Calculated properties

When YFeOs (Pnma) is calculated with r2SCAN, the enthalpy of formation is -0.07 eV/atom.
We ran r2SCAN on the Zr3O (10-12) surface (P6222) and found that its specific surface energy is 1.85 J/m2.
When LiLu(NO3)4 (P1) (start: r²SCAN) is calculated with GW (G0W0@r2SCAN), the theoretical energy gap is 7.93 eV.
When LiCuMn3Se4 (P3m1) is calculated with r2SCAN, the theoretical density is 4.68 g cm⁻³, the energy relative to competing phases is 26 meV/atom and the atomization energy per atom is 3.67 eV/atom.